Formula	Symmetry	System	Theory	Remark	Result
hexagonal C1 Si1	P63mc	Sn_Si at the C core of the vacancy-type Frank partial, 4H, 1/4[0001] Burgers vector, ⟨11-20⟩ line, (0001) fault, lowest core configuration found, one defect per 12.3 Å of dislocation line	r2SCAN meta-GGA	this method missed its lab check in Si	segregation energy to the dislocation for charge state 0, sign chosen so that positive means attraction 1.44 eV
cubic Si	Fd-3m	Ti interstitial at the perfect screw dislocation, Burgers vector 1/2⟨110⟩, line along ⟨110⟩, core structure: glide set, reconstructed with a double period, one defect per 15.4 Å of line	r2SCAN meta-GGA	this method missed its lab check	segregation energy to the dislocation for charge state +1, sign chosen so that positive means attraction 0.49 eV; segregation energy to the dislocation for charge state 0, sign chosen so that positive means attraction 0.87 eV
cubic As1 Ga1	F-43m	substitutional Se on the As site at the Ga-core 90° Shockley partial, Burgers vector 1/6⟨112⟩, line along ⟨110⟩, glide plane (111), core structure: glide set, with the double-period reconstruction, one defect per 16.0 Å of line	dielectric-dependent r2SCAN hybrid on r2SCAN geometries	the same calculation in r2SCAN missed its lab check in Si; includes the potential of a charged line, which depends on the cell	segregation energy to the dislocation for charge state +1, sign chosen so that positive means attraction 0.57 eV
Ge	Fd-3m	interstitial He at the 30° Shockley partial, Burgers vector 1/6⟨112⟩, line along ⟨110⟩, glide plane (111), core structure: glide set, with its core atoms paired along the line, one defect per 16.1 Å of line	r2SCAN meta-GGA	this method missed its lab check in Si	segregation energy to the dislocation for charge state 0, sign chosen so that positive means attraction 0.56 eV
cubic Ta	Im-3m	nitrogen interstitial at a screw dislocation with Burgers vector b = 1/2⟨111⟩, b = 1/2⟨111⟩, line direction ⟨111⟩, defect spacing of 8.5 Å along the line	DFT (PBEsol)	the same calculation in r2SCAN missed its lab check	dislocation binding energy E_b (E_b > 0 means attraction) 0.35 eV
InP	F-43m	Cu on In's site at the perfect screw dislocation, Burgers vector 1/2⟨110⟩, line along ⟨110⟩, core structure: glide set, reconstructed with a double period, one defect per 16.7 Å of line	HSE06 on r2SCAN geometries	the same calculation in r2SCAN missed its lab check in Si	segregation energy to the dislocation with E_F at VBM + 0.55 eV, sign chosen so that positive means attraction 1.86 eV; segregation energy to the dislocation with E_F at VBM + 1.25 eV, sign chosen so that positive means attraction 0.56 eV
hexagonal Ga1 N1	P63mc	substitutional Sn on the Ga site at a pure-edge threading dislocation (b = a), Burgers vector 1/3⟨11-20⟩, line along [0001], glide plane (1-100), core structure: 8 ring, one defect per 10.4 Å of line	HSE06 on r2SCAN geometries	the same calculation in r2SCAN missed its lab check in Si; the clean core has a lower form, which was corrected for	segregation energy to the dislocation for charge state +1, sign chosen so that positive means attraction 1.16 eV